{"compound": "amorphous InGaZnO4 generated with a cooling rate of 270 K/ps", "system": "O atom (bonded to 2 Ga and 1 Zn; 3.15 Å from the defect) at an O vacancy (charge 0; the missing O was bonded to 1 In and 2 Zn; nearest metals Zn at 1.7 Å, Zn at 1.7 Å, In at 2.5 Å, Ga at 3.6 Å and Zn at 3.6 Å)", "method": "r²SCAN", "remark": "not checked against measurements; a learned potential made the glass; with the core hole its sign may differ", "initial-state contribution to the O 1s binding energy shift from the average over O atoms in the defect-free film [eV]": -0.44, "initial-state oxygen 1s core-electron binding energy minus that of the same atom without the defect [eV]": 0.19}
{"compound": "amorphous Ga-Zn oxide (Ga:Zn = 1:1)", "system": "O atom (bonded to 2 Ga and 1 Zn; 3.15 Å from the defect) at an O vacancy holding one H (charge +1; as H on metal; the missing O was bonded to 2 Ga and 2 Zn; nearest metals Ga at 1.8 Å, Zn at 2.0 Å, Ga at 2.5 Å, Zn at 2.7 Å and Zn at 2.9 Å)", "method": "r²SCAN", "remark": "not checked against measurements; a learned potential made the glass; without the cell's charged background, about 0.2 eV higher per unit of positive charge; with the core hole its sign may differ", "initial-state contribution to the O 1s binding energy shift from the average over O atoms in the defect-free film [eV]": -0.39, "initial-state oxygen 1s core-electron binding energy minus that of the same atom without the defect [eV]": 0.01}
{"compound": "amorphous In-Zn mixed oxide with a molar In-to-Zn ratio of 2:1", "system": "O atom (bonded to 3 In; 2.95 Å from the defect) at an O vacancy holding one H (charge +1; as H on metal; the missing O was bonded to 3 In; nearest metals In at 2.0 Å, In at 2.1 Å, In at 2.8 Å, In at 3.3 Å and In at 3.7 Å)", "method": "r²SCAN", "remark": "not checked against measurements; a learned potential made the glass; without the cell's charged background, about 0.2 eV higher per unit of positive charge; with the core hole its sign may differ", "initial-state contribution to the O 1s binding energy shift from the average over O atoms in the defect-free film [eV]": -0.41, "initial-state oxygen 1s core-electron binding energy minus that of the same atom without the defect [eV]": -0.01}